InB2N3 (P3m1) by DFT (r2SCAN) -> softest optical mode frequency at q = 0 (negative if unstable) 61.19 cm^-1
VMn3Ga2C2 (P3m1) by DFT (PBEsol) -> softest optical mode frequency at q = 0 (negative if unstable) 95.62 cm^-1
MnInSn (I4mm) by MACE-MPA-0 (machine-learned potential) -> softest optical mode frequency at q = 0 (negative if unstable) 59.97 cm^-1
hexagonal Ti<sub>3</sub>In<sub>3</sub>Al<sub>2</sub> (P-62m) by hybrid DFT (HSE06) -> softest optical mode frequency at q = 0 (negative if unstable) 78.09 cm^-1
hexagonal Mo<sub>2</sub>Se<sub>3</sub>Te (P-6m2) by r²SCAN+D3(BJ) -> softest optical mode frequency at q = 0 (negative if unstable) 17.14 cm^-1
cubic Ce<sub>3</sub>GaN (Pm-3m) by MACE-MPA-0 (machine-learned potential) -> softest optical mode frequency at q = 0 (negative if unstable) 55.18 cm^-1
monoclinic W<sub>2</sub>Ti<sub>2</sub>Si<sub>3</sub>Ge (Pm) by PET-OMAD-S (machine-learned potential) -> softest optical mode frequency at q = 0 (negative if unstable) 75.45 cm^-1
tetragonal SrCa<sub>2</sub>NAs (P4/mmm) by PET-MAD-S 1.6+D3(BJ) (machine-learned potential) -> softest optical mode frequency at q = 0 (negative if unstable) 58.88 cm^-1
brookite TiO<sub>2</sub> (Pbca), ε_[001] = -1.6%, uniaxial by DFT (r2SCAN) -> softest optical mode frequency at q = 0 (negative if unstable) 122.8 cm^-1, mean high-frequency relative permittivity 6.399, isotropically averaged refractive index n(λ → ∞) 2.530 [measured: unstrained TiO2 (brookite, Pbca): refractive index 2.7; unstrained TiO2 (rutile, P42/mnm): electronic permittivity 7 (single crystal, direction not clearly stated)]
tetragonal ZnGa<sub>2</sub>SnN<sub>4</sub> (I-4) by MACE-MPA-0+D3(BJ) (machine-learned potential) -> softest optical mode frequency at q = 0 (negative if unstable) 151.3 cm^-1
AlInGaBAs4 (Pm), at 1.5 GPa by DFT (PBEsol) -> softest optical mode frequency at q = 0 (negative if unstable) 49.08 cm^-1
hexagonal BaCdPH (P6<sub>3</sub>mc) by PET-OMat-S+D3(BJ) (machine-learned potential) -> softest optical mode frequency at q = 0 (negative if unstable) 59.99 cm^-1
trigonal TaTi<sub>2</sub>SiC<sub>4</sub> (P3m1) by hybrid DFT (HSE06) -> softest optical mode frequency at q = 0 (negative if unstable) 82.92 cm^-1
orthorhombic TiSe<sub>2</sub> (Pbcn), biaxially strained by -1.6% in the (001) plane by PET-OMAD-S (machine-learned potential) -> softest optical mode frequency at q = 0 (negative if unstable) 70.36 cm^-1
monoclinic TlMgInI<sub>2</sub>Br<sub>4</sub> (C2), in the unit cell of TlCdInI<sub>2</sub>Br<sub>4</sub> by DFT (r2SCAN) -> softest optical mode frequency at q = 0 (negative if unstable) 27.38 cm^-1, mean high-frequency relative permittivity 3.807, isotropically averaged refractive index n(λ → ∞) 1.951
rhombohedral Ga<sub>6</sub>AlP<sub>5</sub>As<sub>2</sub> (R3m) by DFT (r2SCAN) -> softest optical mode frequency at q = 0 (negative if unstable) 43.72 cm^-1, mean κ<sub>lat</sub> (T = 300 K) 40.42 W/(m·K), basal-plane (⊥ c) lattice thermal conductivity at T = 300 K 45.70 W/(m·K), lattice thermal conductivity in the c direction at 300 K 29.85 W/(m·K), mean κ<sub>lat</sub> of the monoisotopic crystal at T = 300 K 41.85 W/(m·K)
tetragonal Ag<sub>2</sub>InBSe<sub>4</sub> (I-4) by DFT-LDA -> softest optical mode frequency at q = 0 (negative if unstable) 21.66 cm^-1
tetragonal LiCdPS<sub>4</sub> (I-4), in the unit cell of LiCdPSe<sub>4</sub> by DFT (PBEsol) -> softest optical mode frequency at q = 0 (negative if unstable) 61.77 cm^-1, mean high-frequency relative permittivity 4.485, isotropically averaged refractive index n(λ → ∞) 2.118, birefringence Δn (n<sub>e</sub> − n<sub>o</sub>) 0.064
alpha-oxygen (O), at 1.5 GPa by DFT-LDA -> softest optical mode frequency at q = 0 (negative if unstable) 168.2 cm^-1
orthorhombic Be<sub>2</sub>Hg<sub>2</sub>STe<sub>3</sub> (Pmm2) by hybrid DFT (HSE06) -> softest optical mode frequency at q = 0 (negative if unstable) 12.01 cm^-1
trigonal LaScNi<sub>2</sub>Sn<sub>2</sub> (P-3m1) by hybrid DFT (HSE06) -> softest optical mode frequency at q = 0 (negative if unstable) 92.22 cm^-1
tetragonal Au<sub>2</sub>SbCuIn<sub>2</sub> (P-4m2) by SevenNet-l3i5 (machine-learned potential) -> softest optical mode frequency at q = 0 (negative if unstable) 15.34 cm^-1
cesium indium iodide CsInI₂ (#15) by DFT (PBEsol) -> softest optical mode frequency at q = 0 (negative if unstable) 17.73 cm^-1, mean high-frequency relative permittivity 4.269, isotropically averaged refractive index n(λ → ∞) 2.066
InGeTe2 (R-3m), -1.5% biaxial strain in the (0001) plane by PET-OMAD-S (machine-learned potential) -> softest optical mode frequency at q = 0 (negative if unstable) 78.90 cm^-1